Crystal, Symmetry, Theory, Result
In₂NiLa₅, Pbam, r2SCAN, net spin moment 0.0 μ_B/atom
InHf₄AsN₂, P6̄m2, r2SCAN, ⟨q_Bader⟩(Hf) 1.63 e; ⟨q_Bader⟩(In) -0.96 e; ⟨q_Bader⟩(As) -1.51 e; ⟨q_Bader⟩(N) -2.02 e